Within LAK on r2SCAN geometries, a Ga atom (bonded to 4 O at 1.82 to 1.94 Å) in amorphous In-Ga-Zn oxide (In:Ga:Zn = 1:1:2) (defect-free, quenched sample 7) (remark: such values missed their lab check; a learned potential made the glass) is found to have a quadrupole coupling C_Q of ⁷¹Ga of 21.0 MHz.

Within HSE06 on r2SCAN geometries, a Ga atom (bonded to 5 O; to 4 O without the defect; 2.76 Å from the defect) at interstitial H (charge -1; as a hydroxyl; nearest metals Zn at 2.3 Å, In at 2.6 Å, Ga at 2.8 Å, In at 2.9 Å and Zn at 3.0 Å) in amorphous indium gallium zinc oxide with an atomic ratio of In:Ga:Zn = 5:1:3 (remark: such values missed their lab check; a learned potential made the glass; it may ionize in a larger cell; metals trap two of the electrons, and in HSE06 such forms are almost never as stable as charge +1) is found to have a quadrupole coupling C_Q of ⁷¹Ga of 9.9 MHz.

A Ga atom (bonded to 5 O; to 4 O without the defect; 2.49 Å from the defect) at interstitial H (charge +1; as a hydroxyl; nearest metals Zn at 2.5 Å, Ga at 2.5 Å, Ga at 2.5 Å, Ga at 2.6 Å and Zn at 2.8 Å) in non-crystalline Ga-Zn oxide of metal composition Ga:Zn = 1:1 was studied in HSE06 on r2SCAN geometries (remark: such values missed their lab check; a learned potential made the glass; includes a lasting rearrangement of the glass), where its quadrupole coupling C_Q of ⁷¹Ga equals 24.8 MHz.

Within LAK on r2SCAN geometries, a Ga atom (bonded to 5 O; 2.39 Å from the defect) at an O vacancy holding two H (charge 0; as two H on metals; the missing O was bonded to 3 Ga; nearest metals Ga at 1.8 Å, Ga at 1.9 Å, Ga at 2.0 Å, Ga at 2.8 Å and Ga at 3.2 Å) in non-crystalline Ga$_{2}$O$_{3}$ (remark: such values missed their lab check; a learned potential made the glass) is found to have a quadrupole coupling C_Q of ⁷¹Ga of -17.4 MHz.

Within r²SCAN, a Ga atom (with a share of the trapped electrons; neighbours O at 1.90, 1.90 and 1.94 Å; nearest metal Ga at 2.66 Å; 1.47 Å from the defect) at an O vacancy (charge 0; the missing O was bonded to 1 In and 2 Ga; nearest metals Ga at 1.5 Å, Ga at 1.7 Å, In at 2.2 Å, Ga at 3.5 Å and Ga at 3.6 Å) in non-crystalline In-Ga oxide of metal composition In:Ga = 1:5 (remark: such values missed their lab check; a learned potential made the glass) is found to have a quadrupole coupling C_Q of ⁷¹Ga of -19.8 MHz and a field-gradient asymmetry η of 0.59.

Within LAK on r2SCAN geometries, a Ga atom (bonded to 5 O; 3.76 Å from the defect) at an O vacancy (charge 0; the missing O was bonded to 2 In and 2 Ga; nearest metals In at 1.8 Å, Ga at 1.8 Å, In at 2.1 Å, Ga at 2.3 Å and Ga at 3.7 Å) in amorphous In-Ga oxide (In:Ga = 2:1) (remark: such values missed their lab check; a learned potential made the glass; the sign means little, as η is near 1) is found to have a quadrupole coupling C_Q of ⁷¹Ga of 11.2 MHz.

A Ga atom (neighbours O at 1.82, 1.86 and 1.91 Å; H at 1.61 Å; nearest metal Ga at 3.06 Å; 1.61 Å from the defect) at an O vacancy with one H 3.6 Å away (charge -1; as H on metal; the missing O was bonded to 2 Ga and 1 Zn; the metals nearest to the vacant site are Ga at 1.5 Å, Ga at 1.6 Å, Zn at 2.1 Å, Ga at 3.2 Å and Ga at 3.2 Å) in non-crystalline Ga-Zn oxide of metal composition Ga:Zn = 2:1 was studied in HSE06 on r2SCAN geometries (remark: such values missed their lab check; a learned potential made the glass; metals trap two of the electrons; includes a lasting rearrangement of the glass), where its quadrupole coupling C_Q of ⁷¹Ga equals -13.7 MHz and its field-gradient asymmetry η equals 0.51.

Within LAK on r2SCAN geometries, a Ga atom (bonded to 4 O at 1.78 to 1.92 Å) in non-crystalline Ga-Zn oxide of metal composition Ga:Zn = 5:1 (defect-free, quenched sample 3) (remark: such values missed their lab check; a learned potential made the glass) is found to have a quadrupole coupling C_Q of ⁷¹Ga of 26.4 MHz.

Within r2SCAN with semicore states, a Ga atom (bonded to 5 O at 1.85 to 2.06 Å) in amorphous In-Ga-Zn oxide (In:Ga:Zn = 1:4:1) (defect-free, quenched sample 7) (remark: such values missed their lab check; a learned potential made the glass) is found to have a quadrupole coupling C_Q of ⁷¹Ga of -17.1 MHz.

A Ga atom (bonded to 4 O; 3.92 Å from the defect) at interstitial H (charge -1; as a hydroxyl; nearest metals In at 2.6 Å, In at 2.7 Å, In at 2.7 Å, In at 2.8 Å and In at 2.9 Å) in amorphous In-Ga-Zn oxide (In:Ga:Zn = 2:3:1) was studied in r²SCAN (remark: such values missed their lab check; a learned potential made the glass; it may ionize in a larger cell; metals trap two of the electrons, and in HSE06 such forms are almost never as stable as charge +1; includes a lasting rearrangement of the glass), where its quadrupole coupling C_Q of ⁷¹Ga equals -12.4 MHz and its field-gradient asymmetry η equals 0.49.

A Ga atom (bonded to 5 O; 2.51 Å from the defect) at interstitial H (charge -1; as a hydroxyl; nearest metals Zn at 2.4 Å, Zn at 2.5 Å, Ga at 2.5 Å, In at 2.8 Å and Ga at 3.0 Å) in amorphous indium gallium zinc oxide with an atomic ratio of In:Ga:Zn = 2:1:3 was studied in LAK on r2SCAN geometries (remark: such values missed their lab check; a learned potential made the glass; metals trap two of the electrons, and in HSE06 such forms are almost never as stable as charge +1; includes a lasting rearrangement of the glass), where its quadrupole coupling C_Q of ⁷¹Ga equals 13.3 MHz.

A Ga atom (neighbours O at 1.80, 1.85 and 1.86 Å; H at 1.58 Å; nearest metal Zn at 2.98 Å; 1.58 Å from the defect) at an O vacancy with one H 2.4 Å away (charge -1; as H on metal; the missing O was bonded to 3 Ga; the metals nearest to the vacant site are Ga at 1.4 Å, Zn at 2.0 Å, Ga at 2.3 Å, Zn at 3.0 Å and Ga at 3.2 Å) in amorphous In-Ga-Zn oxide (In:Ga:Zn = 1:2:1) was studied in HSE06 on r2SCAN geometries (remark: such values missed their lab check; a learned potential made the glass; metals trap two of the electrons, and in HSE06 such forms are almost never as stable as charge +1), where its quadrupole coupling C_Q of ⁷¹Ga equals 9.8 MHz and its field-gradient asymmetry η equals 0.72.

A Ga atom (bonded to 4 O at 1.83 to 1.92 Å) in non-crystalline Ga-Zn oxide of metal composition Ga:Zn = 1:2 (defect-free, quenched sample 3) was studied in r2SCAN with semicore states (remark: such values missed their lab check; a learned potential made the glass), where its quadrupole coupling C_Q of ⁷¹Ga equals 12.5 MHz.

A Ga atom (bonded to 4 O at 1.85 to 1.88 Å) in amorphous indium gallium zinc oxide with an atomic ratio of In:Ga:Zn = 1:3:2 (defect-free, quenched sample 6) was studied in r2SCAN with semicore states (remark: such values missed their lab check; a learned potential made the glass), where its quadrupole coupling C_Q of ⁷¹Ga equals -12.4 MHz.

A Ga atom (neighbours O at 1.82, 1.86 and 1.86 Å; H at 1.65 Å; nearest metal In at 3.14 Å; 1.65 Å from the defect) at an O vacancy holding one H (charge +1; as H on metal; the missing O was bonded to 2 In, 1 Ga and 1 Zn; nearest metals Ga at 1.9 Å, In at 2.3 Å, Zn at 2.5 Å, In at 2.7 Å and In at 3.9 Å) in amorphous In-Ga-Zn oxide (In:Ga:Zn = 4:1:1) was studied in LAK on r2SCAN geometries (remark: such values missed their lab check; a learned potential made the glass), where its quadrupole coupling C_Q of ⁷¹Ga equals -11.4 MHz and its field-gradient asymmetry η equals 0.67.

A Ga atom (bonded to 5 O at 1.89 to 2.00 Å) in amorphous indium gallium zinc oxide with an atomic ratio of In:Ga:Zn = 10:1:1 (defect-free, quenched sample 6) was studied in LAK on r2SCAN geometries (remark: such values missed their lab check; a learned potential made the glass), where its quadrupole coupling C_Q of ⁷¹Ga equals 23.6 MHz.

Within LAK on r2SCAN geometries, a Ga atom (bonded to 6 O; to 4 O without the defect; 3.02 Å from the defect) at an O vacancy holding two H (charge +2; as one H on metal and a hydroxyl; the missing O was bonded to 2 In and 1 Ga; nearest metals Ga at 1.9 Å, In at 2.3 Å, In at 2.4 Å, In at 3.4 Å and Ga at 3.5 Å) in non-crystalline In-Ga oxide of metal composition In:Ga = 1:2 (remark: such values missed their lab check; a learned potential made the glass; includes a lasting rearrangement of the glass; the sign means little, as η is near 1) is found to have a quadrupole coupling C_Q of ⁷¹Ga of -11.0 MHz.

A Ga atom (neighbours O at 1.83, 1.85, 1.85 and 1.87 Å; nearest metal Ga at 3.02 Å; 2.35 Å from the defect) at interstitial H (charge +1; as a hydroxyl; nearest metals Ga at 2.4 Å, Zn at 2.5 Å, Ga at 3.2 Å, Ga at 3.3 Å and In at 3.4 Å) in melt-quenched amorphous InGaZnO$_{4}$ (quench rate 270 K/ps) was studied in HSE06 on r2SCAN geometries (remark: such values missed their lab check; a learned potential made the glass), where its quadrupole coupling C_Q of ⁷¹Ga equals -13.5 MHz and its field-gradient asymmetry η equals 0.78.

Within LAK on r2SCAN geometries, a Ga atom (bonded to 5 O; to 4 O without the defect; 2.55 Å from the defect) at interstitial H (charge -1; as a hydroxyl; nearest metals Ga at 2.3 Å, Ga at 2.5 Å, Ga at 2.6 Å, Zn at 2.6 Å and In at 2.6 Å) in amorphous indium gallium zinc oxide with an atomic ratio of In:Ga:Zn = 2:1:2 (remark: such values missed their lab check; a learned potential made the glass; metals trap two of the electrons, and in HSE06 such forms are almost never as stable as charge +1; includes a lasting rearrangement of the glass) is found to have a quadrupole coupling C_Q of ⁷¹Ga of 18.8 MHz.

Within r2SCAN with semicore states, a Ga atom (bonded to 5 O at 1.85 to 2.02 Å) in amorphous indium gallium zinc oxide with an atomic ratio of In:Ga:Zn = 1:3:6 (defect-free, quenched sample 5) (remark: such values missed their lab check; a learned potential made the glass) is found to have a quadrupole coupling C_Q of ⁷¹Ga of -17.9 MHz.

A Ga atom (bonded to 4 O; 3.10 Å from the defect) at interstitial H (charge +1; as a hydroxyl; nearest metals In at 2.7 Å, In at 2.7 Å, In at 2.8 Å, Ga at 3.1 Å and In at 3.5 Å) in non-crystalline In-Ga oxide of metal composition In:Ga = 3:1 was studied in LAK on r2SCAN geometries (remark: such values missed their lab check; a learned potential made the glass), where its quadrupole coupling C_Q of ⁷¹Ga equals -9.4 MHz.

Within HSE06 on r2SCAN geometries, a Ga atom (bonded to 4 O; to 5 O without the defect; 2.18 Å from the defect) at an O vacancy (charge +2; the missing O was bonded to 3 Ga; nearest metals Ga at 2.2 Å, Ga at 2.2 Å, Ga at 2.8 Å, Ga at 2.9 Å and Ga at 3.5 Å) in non-crystalline In-Ga oxide of metal composition In:Ga = 1:1 (remark: such values missed their lab check; a learned potential made the glass) is found to have a quadrupole coupling C_Q of ⁷¹Ga of 17.7 MHz.

A Ga atom (neighbours O at 1.86, 1.88, 1.95, 1.97 and 2.12 Å; nearest metal In at 2.97 Å; 2.2 Å from the defect) at an O vacancy (charge +2; the missing O was bonded to 1 In and 2 Ga; nearest metals Ga at 2.1 Å, Ga at 2.2 Å, In at 2.8 Å, In at 3.4 Å and In at 3.5 Å) in amorphous indium gallium zinc oxide with an atomic ratio of In:Ga:Zn = 3:1:1 was studied in r²SCAN (remark: such values missed their lab check; a learned potential made the glass), where its quadrupole coupling C_Q of ⁷¹Ga equals 20.5 MHz and its field-gradient asymmetry η equals 0.51.

A Ga atom (bonded to 4 O; 2.37 Å from the defect) at an O vacancy holding one H (charge -1; as H on metal; the missing O was bonded to 1 Ga and 3 Zn; nearest metals Ga at 1.6 Å, Zn at 1.7 Å, Zn at 2.1 Å, Zn at 2.2 Å and Zn at 3.0 Å) in amorphous Ga-Zn oxide (Ga:Zn = 1:5) was studied in HSE06 on r2SCAN geometries (remark: such values missed their lab check; a learned potential made the glass; it may ionize in a larger cell; metals trap two of the electrons, and in HSE06 such forms are almost never as stable as charge +1), where its quadrupole coupling C_Q of ⁷¹Ga equals 17.5 MHz.

Within LAK on r2SCAN geometries, a Ga atom (neighbours O at 1.84, 1.87, 1.87 and 1.89 Å; nearest metal Ga at 3.15 Å; 1.72 Å from the defect) at an O vacancy (charge +2; the missing O was bonded to 1 In and 2 Ga; nearest metals Ga at 1.7 Å, In at 2.4 Å, Ga at 2.9 Å, Ga at 3.0 Å and In at 3.4 Å) in amorphous indium gallium zinc oxide with an atomic ratio of In:Ga:Zn = 3:2:1 (remark: such values missed their lab check; a learned potential made the glass; includes a lasting rearrangement of the glass; the sign means little, as η is near 1) is found to have a quadrupole coupling C_Q of ⁷¹Ga of -9.4 MHz and a field-gradient asymmetry η of 0.94.

A Ga atom (bonded to 5 O; to 4 O without the defect; 2.70 Å from the defect) at interstitial H (charge -1; as a hydroxyl; nearest metals Zn at 2.5 Å, Zn at 2.6 Å, Ga at 2.7 Å, In at 2.7 Å and In at 2.8 Å) in amorphous indium gallium zinc oxide with an atomic ratio of In:Ga:Zn = 5:1:6 was studied in r²SCAN (remark: such values missed their lab check; a learned potential made the glass; it may ionize in a larger cell; metals trap two of the electrons, and in HSE06 such forms are almost never as stable as charge +1; includes a lasting rearrangement of the glass), where its quadrupole coupling C_Q of ⁷¹Ga equals 21.2 MHz and its field-gradient asymmetry η equals 0.05.